We ran HSE06 on the (100) face of Pd5Sn (C2/m, no. 12) (12.4 Å film) and found that its computed band gap is 0.00 eV. When the (001) face of Pd6CuAl2 (Fmmm, no. 69) (12.1 Å film) is calculated with HSE06, the computed band gap is 0.00 eV. When the (100) face of Ta3Mo (P4/nmm, no. 129) (9.7 Å film) is calculated with HSE06, the computed band gap is 0.00 eV. When Ca3Pd (Pnma, no. 62) is calculated with HSE06, the computed band gap is 0.00 eV. When the (100) surface of La4CoBi2 (I4/mmm) (7.4 Å film) is calculated with HISS, the computed band gap is 0.00 eV. We ran r2SCAN+D3(BJ) on the (010) face of Cd4ZnS4Se (Imm2, no. 44) (4.1 Å film) and found that its computed band gap is 2.37 eV. When the (11-20) face of LaRuSbO6 (P312, no. 149) (10.5 Å film) is calculated with N12 (remark: doubtful: the gap is so narrow that the bands may be crossed or inverted), the computed band gap is 0.13 eV. When the (110) face of Li2MgIn (Fm-3m, no. 225) (9.4 Å film) is calculated with HSE12s+SOC, the computed band gap is 0.00 eV. When Li2AgAsSe4 (I-42m, no. 121) is calculated with HSE06, the computed band gap is 1.88 eV. We ran r2SCAN+rVV10 on the (001) face of Ni5GeAs2 (Immm, no. 71) (5.6 Å film) and found that its computed band gap is 0.00 eV. When the (001) face of AgCu3 (Imma, no. 74) (14.7 Å film) is calculated with PBEsol, the computed band gap is 0.00 eV. When the (001) face of Au5Zn2Al2 (C2/m, no. 12) (20.7 Å film) is calculated with HSE12s, the computed band gap is 0.00 eV. We ran SG4 on the (100) surface of Hf4TiC5 (I4/m) (7.2 Å film) and found that its computed band gap is 0.00 eV. We ran HSE06 on Rh4Pt5Zn (P4/mmm, no. 123) and found that its computed band gap is 0.00 eV. We ran HSE06 on LaPt (Fm-3m, no. 225) and found that its computed band gap is 0.00 eV. In the lab, LaPt (Cmcm) shows a band gap of 0 eV (a metal, no gap). We ran HSE06 on the (11-20) face of SrCaPtAl (R3m, no. 160) (10.8 Å film) and found that its computed band gap is 0.00 eV. We ran HSE06 on the (100) face of BaVAs2O8 (C2/m, no. 12) (12.3 Å film) and found that its computed band gap is 0.00 eV. When the (001) face of Cs2HgF4 (I4/mmm, no. 139) (14.2 Å film) is calculated with N12-SX, the computed band gap is 3.68 eV. We ran HSE06 on the (11-20) surface of Ni3Cu2Ga (P-3m1) (7.9 Å film) and found that its computed band gap is 0.00 eV. We ran r²SCAN on the (110) surface of C49 TiSi2 (Cmcm) (17.0 Å film) and found that its computed band gap is 0.00 eV. In experiments on bulk TiSi2 (C49, Cmcm), the band gap is 0 eV (metallic, no gap). We ran optB88-vdW on the (11-20) face of LaRhGe (P6_3/mmc, no. 194) (4.2 Å film) and found that its computed band gap is 0.00 eV. When PdPt3Se8 (R-3, no. 148) is calculated with r²SCAN, the computed band gap is 0.00 eV. We ran HSE06@PBE on the (100) face of ferruccite (sodium tetrafluoroborate) (6.8 Å film) and found that its computed band gap is 10.12 eV. We ran HSE06 on the (100) face of BaMgS2 (Pnma, no. 62) (3.6 Å film) and found that its computed band gap is 3.28 eV.